{"compound": "InGaZnO4 (R3m) with Zr on 11.1% of the Zn sites (1.4×10²¹ cm⁻³)", "system": "crystal with Ga and Zn in separate layers, periodic array of neutral dopants, at the undoped r2SCAN lattice, no spin-orbit coupling", "method": "LAK on r2SCAN geometries", "remark": "the same calculation in HSE06 missed its lab check", "Moss–Burstein shift from rigid-band filling of the pure host to the same electron concentration [eV]": 1.854, "optical effective mass m*_opt from rigidly filling the undoped host's conduction band with as many electrons [m_e]": 0.627, "unscreened Drude plasma frequency of the pure host with equivalent rigid-band electron doping [eV]": 2.45}
{"compound": "amorphous Si3N4, surface groups: 4.3 NH2/nm² + 4.3 NH/nm²", "system": "reaction N-H* + WF6 → N-WF5* + HF, A = 1.16 nm², P = 10 Pa", "method": "transition-state theory on rev-vdW-DF2//r2SCAN+rVV10", "remark": "this method missed its lab check on sticking probabilities; its edge-sharing tetrahedra may be unusually reactive; one patch of a glass that a learned potential made; the adsorbed molecule has a nearly broken bond; the saddle may be that of another motion; the slab has a lower form", "activation energy of the reaction from the adsorbed state, from the local Arrhenius slope at 250 °C [eV]": 0.66, "log10 of the forward rate constant from the adsorbed state (s⁻¹) at 250 °C": 9.5}
{"compound": "TiAl3", "space_group": "I4/mmm", "system": "Au on Ti's site, rich limits set by the pure elements or spontaneous vacancies, ignoring other compounds", "method": "PBEsol on r2SCAN geometries", "remark": "not checked against measurements", "solution energy of Au under Ti-rich conditions, relative to bulk Au [eV]": 1.47, "solution energy of Au under Al-rich conditions, relative to bulk Au [eV]": -0.14}
{"compound": "pristine tetragonal SrTiO3(001) with TiO2 termination", "system": "etch step *TiF2 + HF(g) → *TiF2-F + H (on 1 O) (HF splitting its H-F bond; once the site has reacted with 2 HF), surface unit cell of 1.21 nm²", "method": "ωB97M-V//r2SCAN+rVV10", "remark": "not checked against measurements; a barrierless path may exist; a lower path may exist; the reference surface relaxed to a lower form", "forward barrier measured from an intermediate [eV]": 0.30, "saddle-point energy relative to the separated reactants [eV]": -0.34}
{"compound": "amorphous Al2O3 with 7.2 OH per nm²", "system": "MoO2Cl2 adsorbed on a full inhibitor layer of tris(dimethylamino)(methyl)silane (bound by SiMe(NMe2)3 + H* → SiC5H15N2* + C2H7N; 1.8 per nm²), 1.11 nm² cell, gas at 10 Pa", "method": "transition-state theory on rev-vdW-DF2//r2SCAN+rVV10", "remark": "not checked against measurements; one patch of a glass that a learned potential made; the slab has a lower form; with estimated vibrations", "base-10 logarithm of the equilibrium fractional coverage of the intact adsorbate at 400 °C, without reactions": -6.5}
{"compound": "bare TiN(100)", "system": "TiCl4 adsorbed on a full inhibitor layer of acetic acid (bound by AcOH → C2H3O2* + ½ H2; 5.6 per nm²), 1.78 nm² cell", "method": "transition-state theory on optB88-vdW//r2SCAN+rVV10", "remark": "not checked against measurements; the adsorbed precursor is ionized, so this holds only at about one per cell; with estimated vibrations", "Arrhenius E_a for molecular desorption at 250 °C [eV]": 0.64, "log10 of the molecular desorption rate constant in s⁻¹ at 150 °C": 8.5, "log10 of the molecular desorption rate constant in s⁻¹ at 250 °C": 10.0, "log10 of the molecular desorption rate constant in s⁻¹ at 350 °C": 11.0}
{"compound": "the gas-phase insertion IrCl3 + SiH2 → Ir(SiH2Cl)Cl2", "method": "ωB97X-D3(BJ)", "distance in the product between the formerly bonded Ir and Cl atoms [Å]": 3.55, "MBO(Ir···Cl) for the cleaved bond in the product": 0.04, "product Ir-Si bond length (bond formed by the reaction) [Å]": 2.32, "MBO of the newly formed Ir–Si bond in the product": 1.01, "product Si-Cl bond length (bond formed by the reaction) [Å]": 2.05, "MBO of the newly formed Si–Cl bond in the product": 1.16}
{"compound": "initially unpassivated, dimerized diamond (100) in the symmetric (2×1) structure, after adsorbing 15.8 oxygen atoms per nm²", "system": "reaction 1/2 O2(g) → O(surface), surface unit cell of 1.01 nm²", "method": "r2SCAN+rVV10", "remark": "this method missed its lab check on metals; a rebuilt layer, which a real surface needn't reach; r2SCAN+rVV10's magnetism here may be an artefact", "coverage-averaged reaction energy, 0 → this coverage [eV]": -3.01, "ΔE_r averaged over the coverage interval starting at 7.9 nm⁻² and ending at this coverage [eV]": -3.16}
{"compound": "protonolysis reaction WOF4(g) + HI(g) → WOF3I(g) + HF(g)", "method": "r2SCAN-D4//ωB97X-D3(BJ)", "remark": "the same calculation in ωB97M-V missed its lab check on activation energies", "enthalpy of the singlet transition state relative to the separated reactants at 298 K [kJ/mol]": 47.3}
{"compound": "the aqueous equilibrium [Mn(H2O)6]³⁺ + HO2⁻ ⇌ [Mn(HO2)(H2O)5]²⁺ + H2O", "system": "ligand, in any protonation state: peroxide", "method": "PBE0-D3(BJ)/SMD//B3LYP-D4 with 12 explicit outer waters", "remark": "the same calculation in ωB97M-V/SMD missed its lab check; the method's mean absolute error on like measurements is 2.2 log units; spin-contaminated", "log K for binding at 25 °C": 14.1}
{"compound": "electron-attachment-induced cleavage of vapor-phase HfF3 into neutral HfF2 and the atomic fluorine anion", "method": "CCSD(T)//ωB97X-D3(BJ)", "remark": "not checked against measurements; the spin-orbit correction may lower a closed shell slightly too much", "thermochemical threshold E_th(0 K) [eV]": 3.20}
{"compound": "monoclinic HfO2(-111) hydroxylated to 2.3 bridged and 2.3 terminal OH groups/nm²", "system": "O atom (bonded to N, and to Hf of the surface) of intact adsorbed N2O, coverage 0.76 × 10¹⁴ cm⁻²", "method": "r2SCAN ΔSCF on r2SCAN+rVV10 geometries", "remark": "not checked against measurements", "initial-state contribution to the O 1s core-level shift relative to O bonded to N in gas-phase N2O [eV]": 0.67}
{"compound": "the gas-phase dissociation V(OMe)3⁺ → V(OMe)2⁺ + OCH3", "method": "ωB97M-V//ωB97X-D3(BJ)", "remark": "not checked against measurements", "E_diss at 0 K [eV]": 3.67}
{"compound": "gas-phase reaction Ta(OEt)5 + H2O → Ta(OH)(OEt)4 + EtOH", "method": "transition-state theory on ωB97M(2)//PBE0-D3(BJ)", "remark": "not checked against measurements; the saddle lies below the separated products; the reactants first form a complex; the barrier from the reactants' complex may be much higher", "common logarithm of the pseudo-unimolecular rate constant in s⁻¹ at 200 °C with the co-reactant at 100 Pa": 3.0, "common logarithm of the pseudo-unimolecular rate constant in s⁻¹ at 300 °C with the co-reactant at 100 Pa": 2.8, "common logarithm of the pseudo-unimolecular rate constant in s⁻¹ at 400 °C with the co-reactant at 100 Pa": 2.6}
{"compound": "amorphous SiO2 with 4.1 OH per nm²", "system": "reaction C3H9Si* + H2 → C3H10Si + H* at a full inhibitor layer of hexamethyldisilazane (bound by SiMe3(NHSiMe3) + H* → SiC3H9* + SiC3H11N; 2.8 per nm²), 1.45 nm² cell", "method": "optB88-vdW//r2SCAN+rVV10", "remark": "r2SCAN+rVV10 missed its lab check on layers' densities and losses; one patch of a glass that a learned potential made; the slab has a lower form", "reaction barrier from the adsorbed state [eV]": 2.49, "ΔE‡ relative to the separated reactants [eV]": 2.44, "reaction energy to the adsorbed products, relative to the separated reactants [eV]": 0.81, "E(separated products) − E(separated reactants) [eV]": 1.40, "by-product desorption energy [eV]": 0.58}
{"compound": "gas-phase dissociation Ir(hfac)(CO)2 → Ir(hfac)(CO) + CO", "system": "hfac: hexafluoroacetylacetonato", "method": "r2SCAN-D4//ωB97X-D3(BJ)", "remark": "not checked against measurements", "bond dissociation energy at 0 K [eV]": 3.22}